At the LAK on r²SCAN geometries level, the nearest metal to an H on metal at an O vacancy holding one H (charge +1) in amorphous Ga-Zn-O with Ga:Zn = 1:1 (remark: such values missed their lab check; a learned potential made the glass; some sites include a lasting rearrangement of the glass) shows a ⁶⁷Zn QCC magnitude (C_Q), avg. of 10 sites where the metal is Zn of 22.2 MHz, a minimum magnitude of the ⁶⁷Zn quadrupolar coupling constant C_Q over 10 sites where that atom is Zn of 8.2 MHz, a ⁶⁷Zn NMR quadrupolar coupling magnitude abs(C_Q), highest of 10 Zn sites of 51.1 MHz and a 1σ dispersion in the magnitude of C_Q (e²qQ/h) for ⁶⁷Zn over 10 zinc sites of 11.4 MHz.